SiO2 on Si(001) (model 3), Si dangling bond (backed by three Si, a centre of the Pb family) near the interface, 0.9 Å into the Si from interface 1, total charge 0, reaction: Si-H + HCl → Si-Cl + H2 by r2SCAN (remark: one path at one site in one model; not checked against measurements) -> energy of the reaction's starting structure, taking the isolated uncharged passivated site plus HCl in vacuum as zero 0.51 eV, energy of the transition state with respect to a lone neutral passivated site and a free HCl molecule 1.38 eV, FS energy vs. lone neutral passivated center and HCl(g) -0.30 eV, E(separated products) − E(separated reactants) -0.59 eV